First-principles data

formula & space group & system & theory & volume per atom [Å³ per atom] \\
\hline
orthorhombic LaIBr$_{2}$ & Cmc2$_{1}$ & -1% uniaxial strain along [100] & rVV10 & 35 \\